* hydroxylated MgO(111), with 13.1 bridging OH per nm², recoil ejection of Mg from the surface, single trajectory, Mg bonded to 6 O atoms of the slab and 2.02 Å lower than the highest atom, given 22.13 eV of kinetic energy along the outward normal, 0.91 nm² supercell, T = 0 K: r2SCAN molecular dynamics potential energy gained by the system at time 85.83 fs 16.84 eV
* a-Si3N4 with F and NH after structural rearrangement, one impact of a neutral 5 eV O atom, impinging along the normal, aimed 0.1 Å from the highest Si, with the line 0.69 Å from an F atom 0.6 Å over the top and 0.10 Å from an Si atom 0.8 Å under the top, surface at 0 K, depths below the host's highest atom (above it negative): r2SCAN molecular dynamics (remark: the total energy wasn't well conserved; one trajectory, not a mean; a learned potential made the glass) potential energy gained by the system at time 67.2 fs 2.13 eV, potential energy gained by the system at time 70.2 fs 1.81 eV, potential energy gained by the system at time 121.2 fs 1.95 eV, potential energy gained by the system at time 143.7 fs 1.88 eV, potential energy gained by the system at time 181.2 fs 0.20 eV, potential energy gained by the system at time 257.7 fs 0.05 eV
* AlN(0001) carrying 3 F per 4 outermost Al, recoil ejection of Al from the surface, single MD trajectory, 18.23 eV outward normal recoil of Al (3 Al-N, 2 Al-F surface bonds, depth 1.69 Å below the top atom), cell area 1.00 nm², 0 K: r2SCAN molecular dynamics potential energy gained by the system at time 4.78 fs 1.53 eV, potential energy gained by the system at time 9.96 fs 4.86 eV, potential energy gained by the system at time 14.83 fs 6.74 eV, potential energy gained by the system at time 21.13 fs 7.97 eV, potential energy gained by the system at time 26.78 fs 8.87 eV, potential energy gained by the system at time 34.02 fs 9.44 eV
* monolayer WSe2, one impact of a neutral 25 eV Ar atom, θ_in = 0°, aimed 0.1 Å from the uppermost W atom along a line 1.84 Å and 1.87 Å from top Se atoms, surface at 0 K, depth below the host's top atom, negative if above: r2SCAN molecular dynamics (remark: one trajectory, not a mean) potential energy gained by the system at time 154.6 fs 8.58 eV, potential energy gained by the system at time 283.2 fs 14.56 eV
* Cu(111) without adsorbates, one impact of a neutral 5 eV Cl atom, 0° off-normal, 0 K slab, initial line of flight 0.71 and 1.90 Å from two Cu atoms of the top layer, depth z positive into the slab from the outermost host atom: r2SCAN molecular dynamics (remark: the total energy wasn't well conserved; one trajectory, not a mean) potential energy gained by the system at time 70.9 fs -0.86 eV, potential energy gained by the system at time 87.8 fs 0.30 eV, potential energy gained by the system at time 166.3 fs 0.27 eV, potential energy gained by the system at time 261.7 fs -0.27 eV, potential energy gained by the system at time 382.4 fs -0.84 eV, potential energy gained by the system at time 495.4 fs -1.15 eV
* rearranged form of amorphous HfO2 with F, then modified (added HF: 0.8 per nm²), recoil ejection of H from the surface, 7.959 eV primary knock-on atom H, 2.64 Å deeper than the outermost atom, 1 H–O bond to the slab, directed along the normal toward vacuum, 1.19 nm² cell, 0 K, one simulation: r2SCAN molecular dynamics (remark: a learned potential made the glass) potential energy gained by the system at time 1.39 fs 0.24 eV, potential energy gained by the system at time 2.85 fs 1.76 eV, potential energy gained by the system at time 4.53 fs 3.56 eV, potential energy gained by the system at time 6.55 fs 4.63 eV, potential energy gained by the system at time 9.23 fs 5.10 eV, potential energy gained by the system at time 12.5 fs 5.34 eV
* (111)-oriented Si slab with each top Si atom singly terminated by Cl, recoil ejection of Cl from the surface, Cl recoil of 6.139 eV, one trajectory, polar 50° from the outward normal, azimuth random among open directions, Cl outermost with 1 Cl-Si bond to the surface, 1.15 nm² cell, 0 K: r2SCAN molecular dynamics potential energy gained by the system at time 16.07 fs 1.45 eV, potential energy gained by the system at time 39.5 fs 3.72 eV, potential energy gained by the system at time 69.51 fs 4.49 eV, potential energy gained by the system at time 100.42 fs 4.69 eV, potential energy gained by the system at time 128.14 fs 4.51 eV, potential energy gained by the system at time 155.96 fs 4.58 eV
* GaN(0001) carrying 3 Cl per 4 outermost Ga, one impact of a neutral 25 eV Ar atom, incidence: normal, impact parameters: 1.42 Å (Cl, 1.8 Å above origin) and 0.16 Å (Ga, 0.1 Å below origin), slab temperature: 0 K, depth origin: topmost host atom, positive downward: r2SCAN molecular dynamics (remark: one trajectory, not a mean) potential energy gained by the system at time 1.2 fs -0.02 eV, potential energy gained by the system at time 7.1 fs 0.07 eV, potential energy gained by the system at time 13 fs 0.83 eV, potential energy gained by the system at time 19.2 fs 3.86 eV, potential energy gained by the system at time 26.1 fs 7.24 eV, potential energy gained by the system at time 34 fs 6.02 eV
* bare InAs(110), recoil ejection of In from the surface, kick along the outward normal to the In atom, which has 3 In-As bonds to the surface and lies 0.72 Å below the highest atom, 1.57 nm² cell at 0 K, one trajectory after a recoil of 6.49 eV: r2SCAN molecular dynamics potential energy gained by the system at time 16.28 fs 0.52 eV, potential energy gained by the system at time 33.99 fs 1.44 eV, potential energy gained by the system at time 50.29 fs 2.19 eV, potential energy gained by the system at time 71.73 fs 2.58 eV, potential energy gained by the system at time 94.18 fs 2.92 eV, potential energy gained by the system at time 113.84 fs 3.30 eV
* bare Ni(110), recoil ejection of Ni from the surface, kick along the outward normal to the Ni atom, which has 7 Ni-Ni bonds to the surface and is outermost, 0.68 nm² cell at 0 K, one trajectory after a recoil of 5.728 eV: r2SCAN molecular dynamics potential energy gained by the system at time 13.68 fs 0.79 eV, potential energy gained by the system at time 25.4 fs 1.76 eV, potential energy gained by the system at time 41.56 fs 2.79 eV, potential energy gained by the system at time 60.96 fs 3.63 eV, potential energy gained by the system at time 80.51 fs 4.23 eV, potential energy gained by the system at time 109.64 fs 4.80 eV
* clean HfN(100), recoil ejection of Hf from the surface, single trajectory, Hf bonded to 5 N atoms of the slab and 0.14 Å lower than the highest atom, given 10.5 eV of kinetic energy along the outward normal, 0.82 nm² supercell, T = 0 K: r2SCAN molecular dynamics potential energy gained by the system at time 178.86 fs 8.83 eV, potential energy gained by the system at time 226.57 fs 8.79 eV
* initially bare W(110), after adding 14.2 O per nm², one impact of a neutral 15 eV Ar atom, incident along the normal, aimed at a point 0.1 Å from the middle of the widest gap between the top atoms, on a line that passes 1.47 Å from O 1.2 Å above the top and 1.59 Å from O 1.2 Å above the top, slab at 0 K, depths below the host's highest atom, negative above it: r2SCAN molecular dynamics (remark: one trajectory, not a mean) potential energy gained by the system at time 235.3 fs 5.43 eV